First-principles data

r2SCAN-D4//ωB97X-D3(BJ) predicts that the gas-phase dissociative ionization e⁻ + Hf(NH2)3(NMe2) → Hf(NH2)2(NMe2)⁺ + NH2 + 2 e⁻ (remark: not checked against measurements) has a 0 K thermochemical limit for the reaction of 9.98 eV.
harmonic transition-state theory on rev-vdW-DF2 predicts that AlH* → Al* + H* on NiAl(110) (Al/Ni termination) (remark: this method missed its lab check on barriers) has a log10 k_f(200 °C) in s⁻¹ of 7.1, a log10 k_f(300 °C) in s⁻¹ of 8.2, a log10 k_f(400 °C) in s⁻¹ of 8.9 and a log₁₀(k_−1/s⁻¹), reverse step, per site with θ = 1 for each reacting adsorbate, T = 300 °C of 10.9.
transition-state theory on HSE06-D3(BJ)//r2SCAN+rVV10 gives the reaction SiHCl3 → SiHCl2* + Cl* on bare Ge(100), with buckled dimers (p(2×2)) (1.28 nm² cell, gas at 10 Pa) (remark: r2SCAN+rVV10 missed its lab check on sticking probabilities; a lower path may exist; the product can fall back, so it assumes a further step that takes 1 s) a log10(r_net / s⁻¹) per site at 150 °C, competing reactions neglected of 1.5, a log10(r_net / s⁻¹) per site at 250 °C, competing reactions neglected of 1.3, a log10(r_net / s⁻¹) per site at 350 °C, competing reactions neglected of 1.1 and a log10(r_net / s⁻¹) per site at 450 °C, competing reactions neglected of 0.4.
r2SCAN ΔSCF on HSE06 geometries gives a Si atom (bonded to 3 Si at 2.34 to 2.38 Å; 2.3 Å from the defect's centre; 2.5 Å into the Si0.75Ge0.25 from the interface) at a Si vacancy (charge -1; spin moment 1 μB; 4.5 Å into the Si0.75Ge0.25 from the interface) in a stack of SiO2/Si0.75Ge0.25(110) system with the in-plane lattice parameter fixed to that of Si (remark: atoms' shifts narrowly missed their lab check; one small model of the interface; the mean of any spin-split line; the frozen core made Si's shifts 12% too large in test molecules) a Si 2p core-level shift (CLS) from the mean binding energy inside the Si0.75Ge0.25 in the absence of the defect of -1.24 eV.
PBE0-D3(BJ)//ωB97X-D3(BJ) predicts that SnF2(NH2) → SnF2 + NH2 (gas phase) (remark: not checked against measurements) has a bond dissociation energy (BDE) at 0 K of 1.08 eV.
r2SCAN+rVV10 gives a surface Si atom (bonded to 4 O, and to N of the adsorbate; 1.5 Å below the adsorbate-free surface's top heavy atom) beside intact adsorbed NEt3 on dried amorphous SiO2 surface with strained, exposed Si and a free OH density of 1.4 nm⁻² (0.69 nm⁻² coverage) (remark: one small patch, and a learned potential made the glass; the surface is metastable, as it has a lower form) a smallest bond length d(Si–O) of 1.71 Å, a longest Si–O bond length of 1.75 Å and an interatomic distance of the Si-N bond (substrate to adsorbate) of 1.96 Å.
r2SCAN+rVV10 gives the reaction Si-O + HF → Si-F + H-O of one molecule with one Si-O bond in fluorosilicate glass (SiOF) with 7 atomic percent fluorine (model composition Si36F8O68) (at the TS for cleavage of one typical Si–O bond (length 1.62 Å, Si–O–Si angle 142°, Si center bound to 4 O, departing O to 2 Si)) (remark: the glass is a bond-switching model) an imaginary frequency ω_i of the unstable mode in an otherwise rigid glass of 537 cm-1, a Si–O distance for the scissile bond (attacked to departing atom) of 1.78 Å, a separation between the Si under attack and the incoming molecule's F of 1.91 Å, a separation between the incoming molecule's F and the transferred H of 1.23 Å and a distance d(O–H) between the leaving and transferred atoms of 1.15 Å.
RPBE on r2SCAN geometries gives Mg diffusion via vacancies in cobalt silicide (CoSi2) (Fm-3m) (substitutional on the Si site, paired with V_Si) (remark: the same calculation in r2SCAN missed its lab check; an upper bound) a diffusion activation energy at constant vacancy concentration of 1.38 eV.